{"compound": "TaOF3", "space_group": "Cmcm", "method": "r²SCAN+rVV10", "nearest-neighbour Ta–F distance [Å]": 1.88, "nearest-neighbour Ta–O distance [Å]": 1.88}
{"compound": "MnPt3O8", "space_group": "R-3m", "method": "r²SCAN+rVV10", "nearest-neighbour Mn–O distance [Å]": 1.93, "nearest-neighbour Pt–O distance [Å]": 2.01}
{"compound": "NaVO2", "space_group": "C2/m", "method": "r²SCAN+U", "nearest-neighbour V–O distance [Å]": 2.02, "nearest-neighbour Na–O distance [Å]": 2.35}
{"compound": "monoclinic TaS3", "space_group": "P21/m", "method": "r²SCAN+rVV10", "NN S–S separation [Å]": 2.08, "nearest-neighbour Ta–S distance [Å]": 2.47}
{"compound": "Sr2Ni(SeO3)3", "space_group": "P-1", "method": "r²SCAN+U", "nearest-neighbour Se–O distance [Å]": 1.68, "nearest-neighbour Ni–O distance [Å]": 2.03, "nearest-neighbour Sr–O distance [Å]": 2.50}
{"compound": "Rb3Sc3ThTe8", "space_group": "R-3m", "method": "r²SCAN+rVV10", "nearest-neighbour Sc–Te distance [Å]": 2.96, "nearest-neighbour Th–Te distance [Å]": 3.13, "nearest-neighbour Rb–Te distance [Å]": 3.61}
{"compound": "CdGa4As4Se", "space_group": "R3m", "method": "r2SCAN", "nearest-neighbour Ga–Se distance [Å]": 2.43, "nearest-neighbour Ga–As distance [Å]": 2.46, "nearest-neighbour Cd–As distance [Å]": 2.59}
{"compound": "PdB2O4", "space_group": "I-42d", "method": "r2SCAN", "nearest-neighbour B–O distance [Å]": 1.45, "nearest-neighbour Pd–O distance [Å]": 1.98}